Calculated properties

| crystal | space group | case | method | result |
|---|---|---|---|---|
| calcium magnesium palladium silicide (CaMgPd₂Si₂) | P-3m1, No. 164 | - | PET-OMAD-S (machine-learned potential) | G_Hill 46.57 GPa; VRH-averaged elastic modulus E 118.4 GPa; elastic stiffness coefficient c11 194.5 GPa; elastic stiffness coefficient c12 73.62 GPa; elastic stiffness coefficient c13 39.55 GPa; elastic stiffness coefficient c33 117.8 GPa |
| CoPtGe2Si2 | R-3m | on the lattice of CoNiGe2Si2 | GGA-PBEsol | electronic DOS in a window of about ±0.2 eV centered on the Fermi energy 0.185 states/eV per atom; Drude ħω_p (rms average over x, y and z) 5.059 eV; in-plane Drude plasma frequency 5.216 eV; free-carrier plasma energy in the c direction 4.730 eV; mean ρ0 × λ over crystal directions 16.72 10⁻¹⁶ Ω m²; ρλ perpendicular to the c-axis 15.86 10⁻¹⁶ Ω m² |
| rubidium palladium hydride (Rb₂PdH₆) | Fm-3m, No. 225 | - | PET-OMAD-S (machine-learned potential) | B0 14 GPa |
| BaSrTa4O12 | P2/m | - | r²SCAN | electron band mass 1.15 m_0 |